r2SCAN predicts that an undercoordinated Si site (three C neighbors, one dangling bond) to which H has been added near the boundary between SiO$_{2}$ and the polar planes of 4H-SiC (model 2) (at a depth of 0.8 Å in 4H-SiC, measured from interface 1 between its Si face (0001) and SiO$_{2}$) (remark: one site in one model; shallow levels aren't counted; a lower structure may be missing) has a q (stable for all E$_{F}$ in the 4H-SiC gap) of 0.00 e.